## CSe<sub>2</sub> (P4<sub>2</sub>/mnm, no. 136)
rVV10 results
remark: doubtful
CBM effective mass: 0.82 m₀

## Ir<sub>7</sub>Ge (Fm-3m, no. 225)
vdW-DF-C09 results
DOS near E<sub>F</sub> (about ±0.2 eV): 0.785 states/eV per atom